Ia-3 Lu2O3(110) on Fm-3m Rb2PtCl6(110)
functional: r2SCAN+rVV10 with HSE06 band edges
valence band lineup (Lu2O3 measured from Rb2PtCl6): 1.57 eV
conduction band lineup (Lu2O3 measured from Rb2PtCl6): 4.27 eV

Fm-3m SrF2(111) on I4/m Ga2Te5(100)
functional: r2SCAN+rVV10 with HSE06 band edges
valence band lineup (SrF2 measured from Ga2Te5): -3.59 eV
conduction band lineup (SrF2 measured from Ga2Te5): 3.99 eV

Fm-3m RbBr(100) on R-3m RbTmO2(0001)
functional: r2SCAN+rVV10 with HSE06 band edges
remark: 4f levels left out
valence band lineup (RbBr measured from RbTmO2): -4.20 eV
conduction band lineup (RbBr measured from RbTmO2): -3.96 eV

P63mc BeO(10-10) on C2/c Li3TaO4(010)
functional: r2SCAN+rVV10 with HSE06 band edges
valence band lineup (BeO measured from Li3TaO4): -0.335 eV
conduction band lineup (BeO measured from Li3TaO4): 3.10 eV

InVO4(011) (Cmcm)/GaN(11-20) (P63mc) interface
functional: r2SCAN+rVV10 with HSE06 band edges
valence band lineup (InVO4 measured from GaN): -2.00 eV
conduction band lineup (InVO4 measured from GaN): -0.551 eV

MgWO4(010) (P2/c)/SnO2(100) (P42/mnm) interface
functional: r2SCAN+rVV10 with HSE06 band edges
valence band lineup (MgWO4 measured from SnO2): 0.434 eV
conduction band lineup (MgWO4 measured from SnO2): 2.39 eV

ZnO(11-20) (P63mc)/ZnS(110) (F-43m) interface, coincidence cell 2
functional: r2SCAN+rVV10 with HSE06 band edges
valence band lineup (ZnO measured from ZnS): -0.885 eV
conduction band lineup (ZnO measured from ZnS): -1.77 eV
expt.: the interface of ZnS with ZnO: valence band offset = 1.7 eV (ZnS's edge is the higher, film, 298 K, UPS), conduction band offset = 2.15 eV (ZnS's edge is the higher, film, 298 K, derived from measured valence offset and band gaps, UPS plus band gaps)

Rb2S3(110) (Cmc21)/SrV2O6(100) (Pnma) interface
functional: r2SCAN+rVV10 with HSE06 band edges
valence band lineup (Rb2S3 measured from SrV2O6): 3.26 eV
conduction band lineup (Rb2S3 measured from SrV2O6): 1.45 eV